First-principles data

When polar orthorhombic (Pca21) ZrO2 with Y on 9.38% of the cation sites and V on 9.38% of the cation sites (unstressed, disorder represented by a single Zr26Y3V3O64 quasirandom cell) is calculated with r2SCAN (remark: the polar phase is strongly distorted), the average low-frequency dielectric constant at constant strain is 36.6, the clamped static relative permittivity along a (long axis) is 26.5, the b-axis static k value at fixed strain is 36.1 and the clamped static relative permittivity along the polar axis c is 47.2.
When rutile TiO2 with 2 Sc for Ti and 2 Ta for Ti in 8 formula units (lowest arrangement found, stress-free, space group Imma, the ideal rutile cell's axes a ≤ b, single domain at 0 K and fixed strain) is calculated with LDA (remark: the same calculation in r2SCAN+rVV10 missed its lab check; a very soft mode makes the permittivity uncertain along one axis; functionals disagree on whether it's polar; undoped rutile TiO2 comes out much too soft), the directionally averaged static relative permittivity ε_r is 173, the total (electronic + ionic) dielectric constant along a is 51.4, the static permittivity ε_b is 51.4 and the static dielectric tensor component ε_cc is 417.
When tetragonal (P42/nmc) Hf0.5Zr0.5O2 with Sc on 6.25% of the cation sites and compensating vacancies on 1.56% of the O sites (clamped to the polar phase's (111) plane at +3% biaxial strain, in its own lowest orientation, one quasi-random Hf15Zr15Sc2O63 cell) is calculated with r2SCAN (remark: the same calculation in r2SCAN+rVV10 missed its lab check; the tetragonal cell is distorted, and is tetragonal only on average), the average low-frequency dielectric constant at constant strain is 26.9, the strain-clamped static relative permittivity normal to the film, c axis at about 55° to the normal is 23.2, the lowest principal static dielectric constant at constant strain is 18.7, the intermediate principal static dielectric constant (strain-clamped) is 25.7 and the highest principal static relative permittivity at constant strain is 36.2.
When Sn-doped rutile TiO2 (5 Sn replacing Ti in 8 formula units) (one quasi-random cell, stress-free, space group Imm2, the ideal rutile cell's axes a ≤ b, single domain at 0 K and fixed strain) is calculated with PBEsol (remark: the same calculation in r2SCAN+rVV10 missed its lab check; undoped rutile TiO2 comes out much too soft), the directionally averaged static relative permittivity ε_r is 27.3, the total (electronic + ionic) dielectric constant along a is 28.3, the static permittivity ε_b is 28.3 and the static dielectric tensor component ε_cc is 25.3.
When P21/c HfO2 with 3.12% of the cations replaced by In and 3.12% by Ta (unstressed, disorder represented by a single Hf30InTaO64 quasirandom cell) is calculated with PBEsol, the average low-frequency dielectric constant at constant strain is 18.5, the lowest principal static dielectric constant at constant strain is 15.1, the intermediate principal static dielectric constant (strain-clamped) is 19.1 and the highest principal static relative permittivity at constant strain is 21.2.
We ran r²SCAN+rVV10 on polar orthorhombic (Pca21) ZrO2 with La on 6.25% of the cation sites and Mo on 3.12% of the cation sites (unstressed, disorder represented by a single Zr29La2MoO64 quasirandom cell) and found that its average low-frequency dielectric constant at constant strain is 28.6, its clamped static relative permittivity along a (long axis) is 23.0, its b-axis static k value at fixed strain is 30.9 and its clamped static relative permittivity along the polar axis c is 31.7.
We ran LDA on P21/c ZrO2 with 9.38% of the cations replaced by Sc and 9.38% by V (unstressed, disorder represented by a single Zr26Sc3V3O64 quasirandom cell) and found that its average low-frequency dielectric constant at constant strain is 23.5, its lowest principal static dielectric constant at constant strain is 18.3, its intermediate principal static dielectric constant (strain-clamped) is 25.3 and its highest principal static relative permittivity at constant strain is 26.8.
When Hf0.5Zr0.5O2 with the monoclinic P21/c structure, Ca acceptors on 6.25% of the cation sublattice, O-site vacancies (3.12%) providing charge compensation (in-plane lattice fixed to the polar phase's (111) plane at +2% biaxial strain, most stable orientation of this phase, one Hf15Zr15Ca2O62 special quasirandom structure) is calculated with PBEsol (remark: not checked against measurements), the average low-frequency dielectric constant at constant strain is 20.0, the out-of-plane static permittivity at fixed strain, long axis about 55° and twofold axis about 55° from the film normal, with the normal inside the obtuse monoclinic angle is 20.8, the tr(ε_∞)/3 is 5.13, the lowest principal static dielectric constant at constant strain is 17.0, the intermediate principal static dielectric constant (strain-clamped) is 21.2 and the highest principal static relative permittivity at constant strain is 21.9.
When m-phase Hf0.5Zr0.5O2 (P21/c) with a germanium content of 6.25% of all cations (in-plane lattice fixed to the polar phase's (001) plane at 0% biaxial strain, most stable orientation of this phase, one Hf15Zr15Ge2O64 special quasirandom structure) is calculated with r2SCAN (remark: not checked against measurements), the average low-frequency dielectric constant at constant strain is 19.5, the static permittivity normal to the film at fixed strain, with its long axis along the film's normal and its twofold axis in the film's plane is 16.5, the tr(ε_∞)/3 is 4.71, the lowest principal static dielectric constant at constant strain is 16.5, the intermediate principal static dielectric constant (strain-clamped) is 20.9 and the highest principal static relative permittivity at constant strain is 21.2.
When t-phase ZrO2 (space group P42/nmc) with 6.25 cation% Ge (in-plane lattice fixed to the polar phase's (001) plane at 0% biaxial strain, most stable orientation of this phase, one Zr30Ge2O64 special quasirandom structure) is calculated with PBEsol (remark: the same calculation in r2SCAN+rVV10 missed its lab check), the average low-frequency dielectric constant at constant strain is 41.5, the zero-frequency out-of-plane permittivity, strain-clamped, with in-plane fourfold axis is 51.6, the lowest principal static dielectric constant at constant strain is 19.3, the intermediate principal static dielectric constant (strain-clamped) is 51.6 and the highest principal static relative permittivity at constant strain is 53.6.
We ran PBEsol on polar orthorhombic (Pca21) HfO2 with La on 6.25% of the cation sites, Ce on 3.12% of the cation sites and compensating vacancies on 1.56% of the O sites (stress-free, one quasi-random Hf29La2CeO63 cell) and found that its average low-frequency dielectric constant at constant strain is 24.2, its clamped static relative permittivity along a (long axis) is 21.4, its b-axis static k value at fixed strain is 25.9 and its clamped static relative permittivity along the polar axis c is 25.2.
When ZrO2 (polar orthorhombic Pca2₁) doped with La on 12.5% of the cation sublattice and charge-balanced by vacancies on 3.12% of O sites (unstressed, disorder represented by a single Zr28La4O62 quasirandom cell) is calculated with r²SCAN+rVV10 (remark: the polar phase is strongly distorted), the average low-frequency dielectric constant at constant strain is 29.6, the clamped static relative permittivity along a (long axis) is 23.9, the b-axis static k value at fixed strain is 30.5 and the clamped static relative permittivity along the polar axis c is 34.4.